Simulation summary

crystal & space group & method & relative energy of the ZrBeSi-type form [meV per atom] \\
\hline
ZrAuTl & P4/nmm & r2SCAN meta-GGA & -29 \\